Simulation summary

Pd1 Pt1 Ru2 (space group #10) | r2SCAN | total magnetic moment per atom 0.00 μ_B/atom
Cd1 Lu2 Se4 (space group #62) | DD-r²SCANH with spin-orbit coupling | energy by which the lowest direct gap exceeds the band gap with the DD-r2SCANH functional 0.00 eV
As2 In1 Na1 Rb2 (space group #72) | r²SCAN+rVV10 | B0 24 GPa
Ge1 Mg35 Mn4 O40 (space group #12) | r²SCAN+U | theoretical density 3.87 g cm⁻³ | energy above the convex hull of competing phases 40 meV per atom
I1 Lu4 Ni3 Si3 (space group #187) | r2SCAN | area-averaged γ of the equilibrium crystal shape (ECS) 0.66 J m-2 | fraction of the Wulff shape covered by the predominant {hkl} family 68 % | flatness of the Wulff construction 4.57 | Wulff shape elongation 1 | sphericity of the Wulff shape 0.66 | ΔEf (5 nm particle) -0.745 eV/atom
C16 P1 Si15 (space group #6) | r²SCANh | calculated band-gap energy 0.00 eV
K1 Nb1 O6 Te1 (space group #46), neutral O vacancy (VO), O-rich regime | r2SCAN | formation energy 2.24 eV
As2 Ba3 Ga4 O14 (space group #150) | r2SCAN | B0 91 GPa
Mg2 N3 V1(100) surface (space group #36) | r²SCAN+rVV10 | E_vac − E_VBM 4.37 eV
Sc2 Si4 Ti3 (space group #62) | LDA | theoretical density 4.08 g cm⁻³ | energy above the convex hull of competing phases 5 meV per atom | DOS at the Fermi level 0.85 per eV per atom
TlYTe2 (space group R-3m) | r²SCAN+rVV10 | ΔEf -1.25 eV/atom
Cd1 Mg1 Se2 (space group #122), Se vacancy (VSe) | the study of a defect in HSE06 (with r²SCAN+rVV10's lattice and size correction) | HSE06 donor ionization energy 1.06 eV | HSE06-calculated depth of the deepest anion vacancy defect level, measured from the nearer of the VBM and CBM 1.06 eV
B3 Ga2 O9 Tl1 (space group #190) | r²SCAN+rVV10 | ΔEf -2.16 eV/atom
Al2 Be1 N4 Sn1(010) surface (space group #7) | r2SCAN | surface energy σ 1.69 J m-2
Te4 Th1 (space group #23) | r²SCAN+rVV10 | volume per atom 34.4 Å3/atom
Cu8 Ga1 La7 O16 (space group #2) | r²SCANh | ΔEf -2.36 eV/atom
Cu1 Lu1 O4 Zn2 (space group #164) | HSE06 | calculated Eg^dir 3.49 eV
Cd4 Cu4 Ge1 In4 Li2 Se16 Zn1 (space group #25) | r²SCAN+rVV10 | shear modulus 19 GPa | modulus of elasticity in tension 51 GPa
Th3Sb2Te (space group Immm) | r2SCAN | total magnetic moment per atom 0.00 μ_B/atom
GeO2 (space group I41/amd), (101) surface | r2SCAN | E_vac − E_VBM 8.27 eV
ScNbGa (space group P4/nmm) | r2SCAN | total magnetic moment per atom 0.00 μ_B/atom
Ba2 O6 Sc1 W1 (space group #166) | r²SCAN+U | theoretical density 7.22 g cm⁻³ | energy above the convex hull of competing phases 14 meV per atom
MnP-type ZrTe (space group Pnma), (101) surface | r2SCAN | surface energy σ 0.72 J m-2
Ge2 Rh2 Sm1(103) surface (space group #139) | r2SCAN | surface energy σ 1.33 J m-2